DFT results

aqueous cleavage of the In-N bond of [In(OH)3-NH2]⁻ (a cluster model of InN in an alkali) by H2O2 (keeping its O-O bond), 3 added explicit waters, c(etchant) = 1 mol/L, via initial addition of the new group to the metal by ωB97M-V/SMD//B3LYP-D4 (remark: this method missed its lab check; the change with temperature is unreliable; the metal has fewer neighbors than in many solids, so may react far more easily than its film; the metal may hold too few waters; ωB97M-V's barriers on metals are below measured ones) -> activation free energy at 80 °C (largest rise from the reactants or any earlier minimum) 35.0 kJ/mol, log10 of the Eyring rate constant per bond (s⁻¹) at 80 °C and 1 M etchant 7.7
H2O2-induced Ge–Ge bond oxidation in a GeHF2-GeH3 cluster modeling elemental Ge under aqueous conditions, multistep oxidation in 1 M etchant with 3 extra explicit solvent waters by ωB97M-V/SMD//B3LYP-D4 (remark: this method missed its lab check; the change with temperature is unreliable; ωB97M-V's barriers for Ge and SiGe are far above those from measured etch rates) -> activation free energy at 80 °C (largest rise from the reactants or any earlier minimum) 128.8 kJ/mol, log10 of the Eyring rate constant per bond (s⁻¹) at 80 °C and 1 M etchant -6.2
aqueous-phase HF2⁻ attack cleaving the B–O linkage of a BF2-OSi(OH)3 cluster representing borosilicate glass, 3 additional explicit water molecules, 1 M etchant, associative mechanism by ωB97M-V/SMD//B3LYP-D4 (remark: this method missed its lab check; the change with temperature is unreliable; rough, as its top isn't a saddle; a lower path may exist) -> activation free energy at 80 °C (largest rise from the reactants or any earlier minimum) 110.9 kJ/mol, log10 of the Eyring rate constant per bond (s⁻¹) at 80 °C and 1 M etchant -3.5
wet-chemical oxidation of the germanium–tin bond in GeH2(OH)–SnH3 (GeSn cluster model) by aqueous peracetic acid, one-step oxidation, [etchant] = 1 M, 3 extra explicit H2O by ωB97M-V/SMD//B3LYP-D4 (remark: this method missed its lab check; the change with temperature is unreliable; B3LYP-D4 and ωB97M-V disagree, so the saddle may be misplaced; probably too high, as this functional overestimates saddles with a long O-O bond) -> activation free energy at 80 °C (largest rise from the reactants or any earlier minimum) 132.9 kJ/mol, log10 of the Eyring rate constant per bond (s⁻¹) at 80 °C and 1 M etchant -6.8
aqueous cleavage of the Ge-N bond of Ge(OH)3-NHGeH3 (a cluster model of germanium oxynitride) by HF2⁻, 3 additional explicit water molecules, 1 M etchant, associative mechanism by ωB97M-V/SMD//B3LYP-D4 (remark: this method missed its lab check; the change with temperature is unreliable) -> activation free energy at 80 °C (largest rise from the reactants or any earlier minimum) 34.9 kJ/mol, log10 of the Eyring rate constant per bond (s⁻¹) at 80 °C and 1 M etchant 7.7
splitting of the Ge–H bond in GeH2(GeH3)–H (a cluster mimicking Ge) by molecular water under aqueous conditions, direct pathway with no adduct intermediate, in pure water, 3 extra water molecules treated explicitly by ωB97M-V/SMD//B3LYP-D4 (remark: this method missed its lab check; the change with temperature is unreliable; ωB97M-V's barriers for Ge and SiGe are far above those from measured etch rates) -> activation free energy at 80 °C (largest rise from the reactants or any earlier minimum) 198.5 kJ/mol, log10 of the Eyring rate constant per bond (s⁻¹) in pure water at 80 °C -16.5, activation free energy at 160 °C (largest rise from the reactants or any earlier minimum) 211.9 kJ/mol, log10 of the Eyring rate constant per bond (s⁻¹) in pure water at 160 °C -12.6
aqueous cleavage of the Sn-O bond of Sn(OH)3-OSn(OH)3 (a cluster model of SnO2) by oxalic acid, 3 added explicit waters, c(etchant) = 1 mol/L, via initial addition of the new group to the metal by ωB97M-V/SMD//B3LYP-D4 (remark: this method missed its lab check; the change with temperature is unreliable; rough, as its top isn't a saddle; the metal has fewer neighbors than in many solids, so may react far more easily than its film; the metal may hold too few waters; ωB97M-V's barriers on metals are below measured ones; forms with a further bridge, which can be much lower, were left out) -> activation free energy at 80 °C (largest rise from the reactants or any earlier minimum) 55.2 kJ/mol, log10 of the Eyring rate constant per bond (s⁻¹) at 80 °C and 1 M etchant 4.7
aqueous Ge(SiH3)(OH)2-SiH3 + OH⁻ reaction (Ge–Si cleavage, SiGe cluster model), 3 additional explicit water molecules, 1 M etchant, associative mechanism by ωB97M-V/SMD//B3LYP-D4 (remark: this method missed its lab check; the change with temperature is unreliable; ωB97M-V's barriers for Ge and SiGe are far above those from measured etch rates) -> activation free energy at 80 °C (largest rise from the reactants or any earlier minimum) 87.9 kJ/mol, log10 of the Eyring rate constant per bond (s⁻¹) at 80 °C and 1 M etchant -0.1
the aqueous cleavage of the B-O bond of B(OH)2-OSi(OH)3 (a cluster model of borosilicate glass) by HF2⁻, 3 further explicit waters, etchant at 1 mol/L, associative path by ωB97M-V/SMD//B3LYP-D4 (remark: this method missed its lab check; the change with temperature is unreliable; a lower path may exist) -> activation free energy at 80 °C (largest rise from the reactants or any earlier minimum) 44.3 kJ/mol, log10 of the Eyring rate constant per bond (s⁻¹) at 80 °C and 1 M etchant 6.3
NH3-induced Si–O bond scission in Si(CH3)(OH)2–OSiH3 (low-k OSG cluster model) in water, 3 additional explicit water molecules, 1 M etchant, associative mechanism by ωB97M-V/SMD//B3LYP-D4 (remark: this method missed its lab check; the change with temperature is unreliable) -> activation free energy at 80 °C (largest rise from the reactants or any earlier minimum) 124.0 kJ/mol, log10 of the Eyring rate constant per bond (s⁻¹) at 80 °C and 1 M etchant -5.5
aqueous-phase Ge–H bond breaking induced by HF2⁻ in the Ge(SiH3)3–H cluster representing SiGe, 3 additional explicit water molecules, 1 M etchant, direct pathway without adduct formation by ωB97M-V/SMD//B3LYP-D4 (remark: this method missed its lab check; the change with temperature is unreliable; ωB97M-V's barriers for Ge and SiGe are far above those from measured etch rates) -> activation free energy at 80 °C (largest rise from the reactants or any earlier minimum) 148.4 kJ/mol, log10 of the Eyring rate constant per bond (s⁻¹) at 80 °C and 1 M etchant -9.1
the aqueous cleavage of the Ge-H bond of Ge(OH)3-H by F⁻, 3 further explicit waters, etchant at 1 mol/L, associative path by ωB97M-V/SMD//B3LYP-D4 (remark: this method missed its lab check; the change with temperature is unreliable; ωB97M-V's barriers for Ge and SiGe are far above those from measured etch rates) -> activation free energy at 80 °C (largest rise from the reactants or any earlier minimum) 160.9 kJ/mol, log10 of the Eyring rate constant per bond (s⁻¹) at 80 °C and 1 M etchant -10.9
H2PO4⁻-assisted Si–O hydrolysis step in the aqueous etching of SiO2 (modeled by the Si(OH)3-OSi(OH)3 cluster), 3 additional explicit water molecules, 1 M etchant, associative mechanism by ωB97M-V/SMD//B3LYP-D4 (remark: this method missed its lab check; the change with temperature is unreliable) -> activation free energy at 80 °C (largest rise from the reactants or any earlier minimum) 67.9 kJ/mol, log10 of the Eyring rate constant per bond (s⁻¹) at 80 °C and 1 M etchant 2.8, activation free energy at 160 °C (largest rise from the reactants or any earlier minimum) 84.2 kJ/mol, log10 of the Eyring rate constant per bond (s⁻¹) at 160 °C and 1 M etchant 2.8
the aqueous cleavage of the Si-O bond of Si(OH)3-OSiH3 (a cluster model of SiO2) by water (helped by NH3), 3 further explicit waters, etchant at 1 mol/L, associative path by ωB97M-V/SMD//B3LYP-D4 (remark: this method missed its lab check; the change with temperature is unreliable) -> activation free energy at 80 °C (largest rise from the reactants or any earlier minimum) 74.6 kJ/mol, log10 of the Eyring rate constant per bond (s⁻¹) at 80 °C and 1 M etchant 1.8
the aqueous cleavage of the Si-O bond of Si(OH)2-O in the ring Si(OH)2O(SiH2O) (a cluster model of strained SiO2) by HF2⁻, 3 further explicit waters, etchant at 1 mol/L, associative path by ωB97M-V/SMD//B3LYP-D4 (remark: this method missed its lab check; the change with temperature is unreliable) -> activation free energy at 80 °C (largest rise from the reactants or any earlier minimum) 29.8 kJ/mol, log10 of the Eyring rate constant per bond (s⁻¹) at 80 °C and 1 M etchant 8.5
H2O2-induced oxidation in water of the Ge–Si linkage in a GeH(OH)2–SiH3 cluster representing SiGe, multistep oxidation in 1 M etchant with 3 extra explicit solvent waters by ωB97M-V/SMD//B3LYP-D4 (remark: this method missed its lab check; the change with temperature is unreliable; ωB97M-V's barriers for Ge and SiGe are far above those from measured etch rates) -> activation free energy at 80 °C (largest rise from the reactants or any earlier minimum) 98.8 kJ/mol, log10 of the Eyring rate constant per bond (s⁻¹) at 80 °C and 1 M etchant -1.8
the aqueous cleavage of the Ga-N bond of Ga(OH)2(H2O)-NH2 (a cluster model of GaN) by water, 3 further explicit waters, in pure water, hydrolysis by ωB97M-V/SMD//B3LYP-D4 (remark: this method missed its lab check; the change with temperature is unreliable; the metal has fewer neighbors than in many solids, so may react far more easily than its film; the metal may hold too few waters; ωB97M-V's barriers on metals are below measured ones) -> activation free energy at 80 °C (largest rise from the reactants or any earlier minimum) 57.6 kJ/mol, log10 of the Eyring rate constant per bond (s⁻¹) in pure water at 80 °C 4.4, activation free energy at 160 °C (largest rise from the reactants or any earlier minimum) 70.7 kJ/mol, log10 of the Eyring rate constant per bond (s⁻¹) in pure water at 160 °C 4.4
Cl2-induced Ge–Ge bond oxidation in a Ge(GeH3)(OH)2-GeH3 cluster modeling elemental Ge under aqueous conditions, one-step oxidation, [etchant] = 1 M, 3 extra explicit H2O by ωB97M-V/SMD//B3LYP-D4 (remark: this method missed its lab check; the change with temperature is unreliable; ωB97M-V's barriers for Ge and SiGe are far above those from measured etch rates) -> activation free energy at 80 °C (largest rise from the reactants or any earlier minimum) 97.5 kJ/mol, log10 of the Eyring rate constant per bond (s⁻¹) at 80 °C and 1 M etchant -1.5
aqueous SiH2(GeH3)-GeH3 + H2F3⁻ reaction (Si–Ge cleavage, SiGe cluster model), 3 additional explicit water molecules, 1 M etchant, associative mechanism by ωB97M-V/SMD//B3LYP-D4 (remark: this method missed its lab check; the change with temperature is unreliable; ωB97M-V's barriers for Ge and SiGe are far above those from measured etch rates) -> activation free energy at 80 °C (largest rise from the reactants or any earlier minimum) 99.2 kJ/mol, log10 of the Eyring rate constant per bond (s⁻¹) at 80 °C and 1 M etchant -1.8
wet-chemical oxidation of the germanium–silicon bond in GeH(SiH3)2–SiH3 (SiGe cluster model) by aqueous peracetic acid, one-step oxidation, [etchant] = 1 M, 3 extra explicit H2O by ωB97M-V/SMD//B3LYP-D4 (remark: this method missed its lab check; the change with temperature is unreliable; ωB97M-V's barriers for Ge and SiGe are far above those from measured etch rates) -> activation free energy at 80 °C (largest rise from the reactants or any earlier minimum) 122.3 kJ/mol, log10 of the Eyring rate constant per bond (s⁻¹) at 80 °C and 1 M etchant -5.2
aqueous Si(OH)2F-OSi(OH)3 + OH⁻ reaction (Si–O cleavage, SiO2 cluster model), 3 additional explicit water molecules, 1 M etchant, associative mechanism by ωB97M-V/SMD//B3LYP-D4 (remark: this method missed its lab check; the change with temperature is unreliable) -> activation free energy at 80 °C (largest rise from the reactants or any earlier minimum) 41.9 kJ/mol, log10 of the Eyring rate constant per bond (s⁻¹) at 80 °C and 1 M etchant 6.7
the aqueous oxidation of the Si-Si bond of SiH(OH)-SiH2 in the ring SiH(OH)(SiH2)3 (a cluster model of amorphous silicon) by peracetic acid, 3 further explicit waters, etchant at 1 mol/L, multistep oxidation by ωB97M-V/SMD//B3LYP-D4 (remark: this method missed its lab check; the change with temperature is unreliable) -> activation free energy at 80 °C (largest rise from the reactants or any earlier minimum) 83.6 kJ/mol, log10 of the Eyring rate constant per bond (s⁻¹) at 80 °C and 1 M etchant 0.5
hydrolytic cleavage of the silicon–nitrogen bond of the SiCN model compound Si(NH2)3-NHSi(CH3)3 by H3O⁺ in aqueous acid, 3 additional explicit water molecules, 1 M etchant, associative mechanism by ωB97M-V/SMD//B3LYP-D4 (remark: this method missed its lab check; the change with temperature is unreliable; probably overstates the barrier, as another protonated group would leave first; ωB97M-V's Si-N barriers are far below those from measured etch rates) -> activation free energy at 80 °C (largest rise from the reactants or any earlier minimum) 58.8 kJ/mol, log10 of the Eyring rate constant per bond (s⁻¹) at 80 °C and 1 M etchant 4.2, activation free energy at 160 °C (largest rise from the reactants or any earlier minimum) 61.1 kJ/mol, log10 of the Eyring rate constant per bond (s⁻¹) at 160 °C and 1 M etchant 5.6
aqueous Si(NH2)3-N(CH3)2 + F⁻ reaction (Si–N cleavage, SiCN cluster model), 3 additional explicit water molecules, 1 M etchant, associative mechanism by ωB97M-V/SMD//B3LYP-D4 (remark: this method missed its lab check; the change with temperature is unreliable; ωB97M-V's Si-N barriers are far below those from measured etch rates) -> activation free energy at 80 °C (largest rise from the reactants or any earlier minimum) 83.0 kJ/mol, log10 of the Eyring rate constant per bond (s⁻¹) at 80 °C and 1 M etchant 0.6
the aqueous cleavage of the Si-O bond of Si(CH3)2(OH)-OSi(OH)3 (a cluster model of a low-k organosilicate) by HF2⁻, 3 further explicit waters, etchant at 1 mol/L, direct path with no adduct by ωB97M-V/SMD//B3LYP-D4 (remark: this method missed its lab check; the change with temperature is unreliable; a lower path may exist) -> activation free energy at 80 °C (largest rise from the reactants or any earlier minimum) 88.7 kJ/mol, log10 of the Eyring rate constant per bond (s⁻¹) at 80 °C and 1 M etchant -0.3
the aqueous oxidation of the Ge-Si bond of Ge(SiH3)F2-SiH3 (a cluster model of SiGe) by peracetic acid, 3 further explicit waters, etchant at 1 mol/L, multistep oxidation by ωB97M-V/SMD//B3LYP-D4 (remark: this method missed its lab check; the change with temperature is unreliable; ωB97M-V's barriers for Ge and SiGe are far above those from measured etch rates) -> activation free energy at 80 °C (largest rise from the reactants or any earlier minimum) 74.1 kJ/mol, log10 of the Eyring rate constant per bond (s⁻¹) at 80 °C and 1 M etchant 1.9
aqueous-phase Ge–H bond breaking induced by HF2⁻ in the Ge(SiH3)2(OH)–H cluster representing SiGe, 3 additional explicit water molecules, 1 M etchant, direct pathway without adduct formation by ωB97M-V/SMD//B3LYP-D4 (remark: this method missed its lab check; the change with temperature is unreliable; ωB97M-V's barriers for Ge and SiGe are far above those from measured etch rates) -> activation free energy at 80 °C (largest rise from the reactants or any earlier minimum) 119.0 kJ/mol, log10 of the Eyring rate constant per bond (s⁻¹) at 80 °C and 1 M etchant -4.7
aqueous-phase Si–H bond breaking induced by F⁻ in the Si(SiH3)2(OH)–H cluster representing Si, 3 additional explicit water molecules, 1 M etchant, associative mechanism by ωB97M-V/SMD//B3LYP-D4 (remark: this method missed its lab check; the change with temperature is unreliable) -> activation free energy at 80 °C (largest rise from the reactants or any earlier minimum) 95.6 kJ/mol, log10 of the Eyring rate constant per bond (s⁻¹) at 80 °C and 1 M etchant -1.3
the aqueous cleavage of the Si-O bond of Si(OH)2(O⁻)-OSiH3 (a cluster model of SiO2 in an alkali) by acid hydrolysis with H3O⁺, 3 further explicit waters, etchant at 1 mol/L, associative path by ωB97M-V/SMD//B3LYP-D4 (remark: this method missed its lab check; the change with temperature is unreliable) -> activation free energy at 80 °C (largest rise from the reactants or any earlier minimum) 77.7 kJ/mol, log10 of the Eyring rate constant per bond (s⁻¹) at 80 °C and 1 M etchant 1.4, activation free energy at 160 °C (largest rise from the reactants or any earlier minimum) 81.2 kJ/mol, log10 of the Eyring rate constant per bond (s⁻¹) at 160 °C and 1 M etchant 3.2
aqueous cleavage of the Al-N bond of [Al(OH)3-NH2]⁻ (a cluster model of AlN in an alkali) by F⁻, 3 added explicit waters, c(etchant) = 1 mol/L, via initial addition of the new group to the metal by ωB97M-V/SMD//B3LYP-D4 (remark: this method missed its lab check; the change with temperature is unreliable; continuum solvation is poor at so high a charge; the metal has fewer neighbors than in many solids, so may react far more easily than its film; the metal may hold too few waters; ωB97M-V's barriers on metals are below measured ones) -> activation free energy at 80 °C (largest rise from the reactants or any earlier minimum) 41.6 kJ/mol, log10 of the Eyring rate constant per bond (s⁻¹) at 80 °C and 1 M etchant 6.7
Mo–O bond cleavage in MoO2(OH)-OMoO2OH (a cluster model of MoO3) by H2SO4 in aqueous solution, reactants plus 3 explicit H2O, preformed etchant complex conc. 1 M, incoming group attaches to the metal first by ωB97M-V/SMD//B3LYP-D4 (remark: this method missed its lab check; the change with temperature is unreliable; rough, as its top isn't a saddle; the metal has fewer neighbors than in many solids, so may react far more easily than its film; the metal may hold too few waters; ωB97M-V's barriers on metals are below measured ones; forms with a further bridge, which can be much lower, were left out) -> activation free energy at 80 °C (largest rise from the reactants or any earlier minimum) 58.2 kJ/mol, log10 of the Eyring rate constant per bond (s⁻¹) at 80 °C and 1 M preassociated etchant 4.3, activation free energy at 160 °C (largest rise from the reactants or any earlier minimum) 77.8 kJ/mol, log10 of the Eyring rate constant per bond (s⁻¹) at 160 °C and 1 M preassociated etchant 3.6
hydrolytic cleavage of the silicon–oxygen bond of the SiO2 model compound Si(OSiH3)2F-OSiH3 by H3O⁺ in aqueous acid, 3 additional explicit water molecules, 1 M etchant, associative mechanism by ωB97M-V/SMD//B3LYP-D4 (remark: this method missed its lab check; the change with temperature is unreliable; probably too high, as the hydronium must stay beside the bond) -> activation free energy at 80 °C (largest rise from the reactants or any earlier minimum) 113.8 kJ/mol, log10 of the Eyring rate constant per bond (s⁻¹) at 80 °C and 1 M etchant -4.0, activation free energy at 160 °C (largest rise from the reactants or any earlier minimum) 129.4 kJ/mol, log10 of the Eyring rate constant per bond (s⁻¹) at 160 °C and 1 M etchant -2.7